Si(OH)3-OGe(OH)3 + H3O⁺ acid hydrolysis reaction (aqueous, Si-O cleavage, SiGe oxide cluster model), explicit solvation by 3 further H2O, 1 mol dm⁻³ etchant, by an associative mechanism by PBE0-D3(BJ)/SMD//B3LYP-D4 (remark: this method missed its lab check; the change with temperature is unreliable; probably too high, as the hydronium must stay beside the bond) -> log₁₀(k_TST/s⁻¹) per bond (80 °C, [etchant] = 1 M) -1.7, log₁₀(k_TST/s⁻¹) per bond (160 °C, [etchant] = 1 M) -1.2
first transition state in the aqueous cleavage of the Si-O bond of Si(C(CH3)3)(OH)2-OSiH3 (a cluster model of a low-k film or a silane's monolayer) by F⁻, 3 further explicit waters, etchant at 1 mol/L, associative path; at this point: Si-F forms by ωB97M-V/SMD//B3LYP-D4 -> Si-O Wiberg bond order (bond to the leaving group) 0.65, IAO-derived charge of the silicon center 1.76 e, charge of the departing O atom in the intrinsic atomic orbital basis -1.02 e, Wiberg bond index of the forming Si–F bond 0.20
h-BN-like AlN with 25% La substitution on the cation sublattice, layers constrained to be planar, relaxed lattice parameters and positions (zero stress), one Al36La12N48 SQS, no configurational averaging by PBEsol (remark: not checked against measurements) -> energy difference from the wurtzite phase, E − E_wurtzite 266.2 meV per formula unit
fluorine substituting for oxygen in amorphous indium gallium zinc oxide (In:Ga:Zn = 1:2:1), at the oxygen position bound to zinc at 1.93, 1.94 and 2.01 Å and to gallium at 2.02 Å before defect formation by DD-PBE0 (remark: a learned potential made the glass; not checked against measurements; one site in one model) -> (1+/1-) level's depth below the conduction band minimum -0.32 eV
am-Ga2O3, O atom (bonded to 3 Ga; 2.20 Å from the defect) at an O vacancy holding two H (charge +2; as one H on metal and a hydroxyl; the missing O was bonded to 4 Ga; nearest metals Ga at 1.8 Å, Ga at 2.1 Å, Ga at 2.2 Å, Ga at 2.4 Å and Ga at 3.3 Å) by HSE06 on r2SCAN geometries (remark: such values missed their lab check; a learned potential made the glass) -> C_Q (e²qQ/h) of ¹⁷O 5.05 MHz
intralayer O interstitial in free-standing monolayer BiOCl by r2SCAN+rVV10 (remark: the same atoms are lower as another defect; not checked against measurements) -> neutral defect formation energy referenced to O2 gas 2.21 eV
Zn+Zr co-substituted rocksalt AlN (cation-site fractions: 12.5% Zn, 12.5% Zr), relaxed lattice parameters and positions (zero stress), one Al36Zn6Zr6N48 SQS, no configurational averaging by HSE06 on r2SCAN+rVV10 geometries (remark: not checked against measurements) -> ΔE_VBM with respect to the wurtzite phase (aligned at anion sites) 0.11 eV, CBM relative to wurtzite CBM (aligned at the anions) -0.18 eV
adsorbate-free W(110), surface W atom (bonded to 10 W, and to S of the adsorbate; 0.1 Å above the adsorbate-free surface's top heavy atom; one of 2 alike) beside intact adsorbed HexSH, adsorption density 0.88 nm⁻² by r2SCAN on r2SCAN+rVV10 geometries (remark: at best metastable, as a reacted form is lower) -> Bader charge on W in the ground state 0.13 e, Bader charge of W with the core hole (hole charge included) -0.46 e
nitrogen substituting for oxygen in amorphous indium gallium oxide with In:Ga = 1:1, for EF at the conduction band minimum and ½N2 and ½O2 reservoirs, at the oxygen site formerly bound to gallium at 1.88 and 1.90 Å and indium at 2.18 Å by DD-PBE0 (remark: a learned potential made the glass; not checked against measurements, and a related check on crystals missed; a single hole may be bound too weakly; one site in one model; may include the glass's own relaxation) -> energy of formation for charge state 0 4.59 eV
the Ru vacancy on Al-terminated CsCl-type RuAl(210), ideal cut, lowest-energy termination by RPBE (remark: not checked against measurements; uses lower magnetic states in which it wasn't relaxed) -> effective formation energy at 300 °C relative to the stoichiometric bulk crystal 0.53 eV
free-standing (001) slab of tetragonal (P42/nmc) ZrO2 with 6 cation layers, indexing cell 3.6 Å × 3.6 Å × 5.2 Å, HCl uptake of 1 per 26 Å² per side by HSE06 on r2SCAN+rVV10 geometries (remark: not checked against measurements; the film left that phase as it relaxed, and what it became depends on the search) -> surface excess energy per unit area relative to the parent crystal and gaseous HCl at 0 K, averaged over both sides 0.238 J/m2, excess energy over the bulk monoclinic (P21/c) polymorph and free HCl molecules at 0 K 159.2 meV per cation, energy of adsorption on the initially bare film, per HCl (negative when energetically favoured) -1.670 eV
O vacancy in amorphous In–Ga–Zn–O with a cation ratio In:Ga:Zn of 1:1:4, S4 (156-atom structural model) by DD-PBE0 + transition-state theory with r2SCAN prefactors (remark: a learned potential made the glass; not checked against measurements) -> log D (base 10, D in cm²/s) at 100 °C with EF pinned at the CBM and trapping in the 0 charge state -31.1, log D (base 10, D in cm²/s) at 200 °C with EF pinned at the CBM and trapping in the 0 charge state -24.5, log D (base 10, D in cm²/s) at 300 °C with EF pinned at the CBM and trapping in the 0 charge state -20.3, log D (base 10, D in cm²/s) at 400 °C with EF pinned at the CBM and trapping in the 0 charge state -17.3